elementary step CHC(O)CC(O)O* + O* → CC(O)CC(O)O* + OH* on Ir(100) / harmonic transition-state theory on r²SCAN+rVV10//rev-vdW-DF2 (remark: the same calculation in rev-vdW-DF2 missed its lab check on barriers; a lower minimum lies just before the saddle) / 200 °C forward rate constant per site at unit coverages, log10(k/s⁻¹) 6.4 / 300 °C forward rate constant per site at unit coverages, log10(k/s⁻¹) 7.5 / 400 °C forward rate constant per site at unit coverages, log10(k/s⁻¹) 8.4
H2(ads) → 2 H(ads) on the Ru(10-15) surface with a preadsorbed dmbd coverage of 1.8 nm⁻², 1.69 nm² cell, dmbd: 2,3-dimethylbutadiene / harmonic transition-state theory on optB88-vdW//rev-vdW-DF2 (remark: the same calculation in rev-vdW-DF2 missed its lab check on clean surfaces' barriers; an adsorbed state may be short-lived; it may split as it lands; no saddle was found on the path) / log10(k1/s⁻¹), forward step, T = 200 °C 13.0 / log10(k1/s⁻¹), forward step, T = 300 °C 13.1 / log10(k1/s⁻¹), forward step, T = 400 °C 13.1